Calculated properties

With r²SCAN-D4/SMD//B3LYP-D4 with no outer waters and a literature proton hydration energy, we obtain for the reaction [TaO(OH)4(H2O)]⁻(aq) ⇌ [TaO(OH)5]²⁻(aq) + H⁺(aq) (remark: the same calculation in ωB97M-V/SMD missed its lab check; the method's mean absolute error on like measurements is 4.0 log units) a negative base-10 logarithm of the acid dissociation constant at 25 °C of 15.1. Calculations on the ionization of [Ru(C2H4NO2)(H2O)4]²⁺ in water to H⁺ and the conjugate base [Ru(C2H4NO2)(OH)(H2O)3]⁺ (ligand, in any protonation state: glycinate) with r²SCAN-D4/SMD//B3LYP-D4 with 12 explicit outer waters (remark: the same calculation in ωB97M-V/SMD missed its lab check; the method's mean absolute error on like measurements is 2.6 log units) yield a negative base-10 logarithm of the acid dissociation constant at 25 °C of -3.0.